* Al2 B4 N3 P3 (C222): DFT (LDA) (remark: doubtful: the gap is so narrow that the bands may be inverted) directionally averaged hole effective mass (harmonic mean) 0.538 m_e